Computed values

[HSE12] AuPSeS (P1) (remark: doubtful: it includes the strain energy of another functional's geometry): energy of mixing from AuPS2 and AuPSe2 in the Cm structure = 3.386 meV/atom